Calculated properties

Compound	Symmetry	Case	Theory	Remark	Result
α-Al2O3	R-3c	defect pair of Hf incorporated on the Al sublattice and Zn incorporated on the Al sublattice (Hf(Al)–Zn(Al))	HSE06	Hf_Al–Zn_Al(-2) is lower with its parts further apart	net spin moment (charge -2) 0 μB
monoclinic Li6PS5I	Cc	neutral Li vacancy (V(Li)), site 4a at 0.2 0.32 0.01, Li-rich	r2SCAN	-	unrelaxed formation energy 3.95 eV; change of net moment 1 μB
MgGeO3 ilmenite	-	Sb incorporated on the Ge sublattice (Sb(Ge))	HSE06	further charges may be stable	transition level above valence band (+1/-1) 5.13 eV; transition level below conduction band (+1/-1) 0.81 eV
orthorhombic SrCaZnP2	Cmc2_1	La incorporated on the Sr sublattice (La(Sr))	DD-RSH-CAM	-	transition level above valence band (+1/0) 1.19 eV; transition level below conduction band (+1/0) 0.03 eV
cubic PdAsS	P2_13	neutral S vacancy (V(S)), S-rich	r2SCAN	-	unrelaxed formation energy 1.91 eV; change of net moment 0.0 μB
tetragonal SrAu2O4	I4_1/a	Au vacancy (V(Au)), in equilibrium with the phases into which the crystal would decompose	r2SCAN with HSE06 band edges	-	formation energy with Fermi level in mid gap 4.27 eV
wurtzite AlN	P6_3mc	defect pair of O incorporated on the N sublattice and H at an interstitial site (O(N)–H(i))	HSE06	-	binding energy (positive if they attract) (O_N(+1) + H_i(+1) → O_N–H_i(+2)) -0.60 eV; binding energy (positive if they attract) (O_N(+1) + H_i(-1) → O_N–H_i(0)) 0.99 eV
orthorhombic Na2AuSb	Cmcm	Au vacancy (V(Au))	r2SCAN+rVV10 with HSE06 band edges	-	unpaired electrons (charge 0) 1; unpaired electrons (charge -1) 0.00
orthorhombic Co6Ge2B (0 1 1) surface	Amm2	Co-terminated, with Ge beneath	r2SCAN	-	work function 4.78 eV
orthorhombic Ba2YGaTe5	Cmc2_1	Fe incorporated on the Ga sublattice (Fe(Ga)), in the growth that favours it most	r2SCAN+rVV10 with HSE06 band edges	-	formation energy with Fermi level in mid gap 0.16 eV
tetragonal InGaN2	I-42d	Sn incorporated on the In sublattice (Sn(In))	HSE06	-	transition level above valence band (+1/0) 1.49 eV; transition level below conduction band (+1/0) 0.01 eV
trigonal BaNbSbO6	P-31c	Ba vacancy (V(Ba)), in the growth that favours it most	r2SCAN with HSE06 band edges	further charges may be stable	formation energy with Fermi level at valence band top (charge 0) 5.72 eV; formation energy with Fermi level at valence band top (charge -1) 5.89 eV; formation energy with Fermi level at valence band top (charge -2) 7.35 eV
orthorhombic Ba2CaF6 (1 1 0) surface	Immm	F-terminated, with 2 F beneath, from the bulk band edges	HSE06	-	electron affinity 0.13 eV
B2 ScCu (1 1 1) surface	-	terminated by half a plane of Cu, with Sc beneath	r2SCAN	-	work function 3.14 eV
monoclinic HfZrO4	P2_1	Hf vacancy (V(Hf)), in the growth that favours it most	r2SCAN with HSE06 band edges	further charges may be stable	formation energy with Fermi level at valence band top (charge +2) 5.35 eV; formation energy with Fermi level at valence band top (charge +1) 5.63 eV; formation energy with Fermi level at valence band top (charge 0) 6.77 eV; formation energy with Fermi level at valence band top (charge -1) 8.28 eV; formation energy with Fermi level at valence band top (charge -2) 9.99 eV; formation energy with Fermi level at valence band top (charge -3) 11.80 eV
orthorhombic InSiP3	Pnma	hole self-trapping	r2SCAN	no self-trapped carrier was found	trapping energy 0.00 eV